{"formula": "MgMnPt6", "sg": "P4/mmm", "xc": "r2SCAN", "shear modulus of elasticity [GPa]": 89.8, "Young modulus [GPa]": 236, "Poisson's ratio ν": 0.32, "crystal density [g/cm^3]": 17.2, "bulk modulus of elasticity [GPa]": 216, "universal anisotropy index (5G_V/G_R + K_V/K_R − 6)": 0.39}
{"formula": "Zr6O", "sg": "#162", "xc": "r2SCAN", "shear modulus of elasticity [GPa]": 54.2, "Young modulus [GPa]": 141, "Poisson's ratio ν": 0.30, "crystal density [g/cm^3]": 6.53, "bulk modulus of elasticity [GPa]": 116, "universal anisotropy index (5G_V/G_R + K_V/K_R − 6)": 0.32}
{"formula": "MoP2O8", "sg": "#18", "xc": "r2SCAN+rVV10", "shear modulus of elasticity [GPa]": 29.1, "Young modulus [GPa]": 73.8, "Poisson's ratio ν": 0.27, "crystal density [g/cm^3]": 3.49, "bulk modulus of elasticity [GPa]": 46.8, "universal anisotropy index (5G_V/G_R + K_V/K_R − 6)": 5.6}
{"formula": "Zr3Ir2AuAl3", "sg": "#189", "xc": "r2SCAN", "shear modulus of elasticity [GPa]": 64.7, "Young modulus [GPa]": 172, "Poisson's ratio ν": 0.33, "crystal density [g/cm^3]": 9.74, "bulk modulus of elasticity [GPa]": 165, "universal anisotropy index (5G_V/G_R + K_V/K_R − 6)": 1.9}